Calculated properties

YMg2AgAu4 in R-3m; r²SCAN; perceptual lightness L*: 84; CIELAB a* (+ red, − green): 5; color parameter b*: 7; CIELAB chroma C*: 8
Pd3Pt3Cu2 in Pmmm; r²SCAN; perceptual lightness L*: 87; CIELAB a* (+ red, − green): 1; color parameter b*: 2; CIELAB chroma C*: 2
Cu2TiSn in P4/mmm; r²SCAN; perceptual lightness L*: 70; CIELAB a* (+ red, − green): 7; color parameter b*: -3; CIELAB chroma C*: 7
La4AuGeO in Cmcm; r²SCAN; perceptual lightness L*: 73; CIELAB a* (+ red, − green): 4; color parameter b*: 1; CIELAB chroma C*: 4
Sc2InSe4 in Cmcm; r²SCAN; perceptual lightness L*: 65; CIELAB a* (+ red, − green): 0.00; color parameter b*: -6; CIELAB chroma C*: 6
Ti4C2P in Cmcm; r²SCAN; perceptual lightness L*: 72; CIELAB a* (+ red, − green): 0.00; color parameter b*: -2; CIELAB chroma C*: 2
ZrGeSi in Cmcm; r²SCAN; perceptual lightness L*: 80; CIELAB a* (+ red, − green): 0.00; color parameter b*: 2; CIELAB chroma C*: 2
NiPt3 in Imm2; r²SCAN; perceptual lightness L*: 86; CIELAB a* (+ red, − green): 1; color parameter b*: 4; CIELAB chroma C*: 4
V2MoCr2 in R-3m; r²SCAN; perceptual lightness L*: 82; CIELAB a* (+ red, − green): -1; color parameter b*: 2; CIELAB chroma C*: 2
BaCu3Rh4O12 in Im-3; r²SCAN+U; perceptual lightness L*: 67; CIELAB a* (+ red, − green): -4; color parameter b*: -1; CIELAB chroma C*: 4
Hf4NbC5 in R-3m; r²SCAN; perceptual lightness L*: 70; CIELAB a* (+ red, − green): 0.00; color parameter b*: 3; CIELAB chroma C*: 3
ZrRhIrCu in Pmmm; r²SCAN; perceptual lightness L*: 81; CIELAB a* (+ red, − green): 1; color parameter b*: -2; CIELAB chroma C*: 2
Sc6Co2Ge in Immm; r²SCAN; perceptual lightness L*: 78; CIELAB a* (+ red, − green): 1; color parameter b*: 0.00; CIELAB chroma C*: 1
Y3Ru2Pd in P4/mmm; r²SCAN; perceptual lightness L*: 73; CIELAB a* (+ red, − green): 7; color parameter b*: 1; CIELAB chroma C*: 7
WRuB in Pnma; r²SCAN; perceptual lightness L*: 79; CIELAB a* (+ red, − green): 3; color parameter b*: -1; CIELAB chroma C*: 3
SrMg10Pd2 in Fmmm; r²SCAN; perceptual lightness L*: 89; CIELAB a* (+ red, − green): -1; color parameter b*: 3; CIELAB chroma C*: 4